DFT results

Crystal  Symmetry  Case  Functional  Remark  Result
ordered Sn$_{0.75}$Ge$_{0.25}$O$_{2}$  P2/m  -  r²SCAN  -  shear modulus 106 GPa; Young modulus 273 GPa
NaY$_{2}$F$_{7}$  R-3m  -  r²SCAN  -  calculated bandgap 7.91 eV
YAl$_{2}$BO$_{6}$  P2$_{1}$/c  -  HSE06  -  calculated minimum direct band gap 7.18 eV
Co3Ge2  R-3m  -  r²SCAN  -  formation energy -0.03 eV per atom
Sc$_{6}$Nb$_{2}$C$_{7}$  Fm-3m  -  r²SCAN  -  shear modulus 131 GPa; Young modulus 316 GPa
HfTi$_{2}$O$_{6}$  Pnma  -  HSE06, of the electrons alone, at long wavelengths  -  refractive index n 2.308; birefringence Δn 0.041
MgP$_{2}$  Pna2$_{1}$  -  r²SCAN  -  magnetic moment 0.00 Bohr magnetons per atom
ordered PtSn$_{0.75}$Ge$_{0.25}$  P6$_{3}$/mmc  (10-10) slab, slab: large  the study of adsorption in BEEF-vdW (on RPBE's structures)  -  standard deviation of the hydrogen adsorption energy over the BEEF-vdW ensemble 0.12 eV; BEEF-vdW ensemble spread in ΔE$_{ads}$(CO) 0.19 eV; BEEF-vdW ensemble spread of the difference between the H* and CO* binding energies 0.11 eV
ordered In$_{0.5}$Al$_{0.5}$P  Cm  -  r²SCAN  -  shear modulus 41 GPa; Young modulus 105 GPa
Na5Li(O2)(SO4)2  I4mm  -  r²SCAN  -  formation energy -1.80 eV per atom
Fe$_{2}$NiPt  I4/mmm  -  r²SCAN  -  density 12.07 g/cm^3; crystal binding energy relative to isolated atoms 5.16 eV per atom; N(E$_{F}$) 0.607 per eV per atom
Ba$_{3}$HfO$_{5}$  I4/mcm  -  HSE06  -  atomic volume 18.7 Å3/atom
K$_{3}$La(O$_{2}$)$_{3}$  P2$_{1}$3  (100) slab  r²SCAN  -  ionization energy 3.36 eV
Sm$_{3}$Y$_{2}$Pt$_{2}$Bi  I-42m  compare: mixture  LDA  4f levels left out  V$_{LDA}$ 25.30 Å3/atom; LDA-calculated formation enthalpy ΔH$_{f}$ at 0 K -0.911 eV per atom
Mn$_{9}$Cu$_{2}$Al$_{5}$  P4/mmm  -  r²SCAN  the magnetic order is undecided  max. atomic moment 3.74 Bohr magnetons; saturation magnetization 0.00 T; abs((N_↑ − N_↓)/(N_↑ + N_↓)) at E$_{F}$ 0.00 %
Ni$_{3}$CrMoO$_{8}$(SO$_{4}$)  P-1  -  r2SCAN+D4  -  magnetic moment 0.00 Bohr magnetons per atom